Simulation summary

With LDA (VWN), we obtain for HfS2 (Pa-3) (remark: doubtful: it includes the strain energy of another functional's geometry) an E − E_1T of 248.9 meV per atom.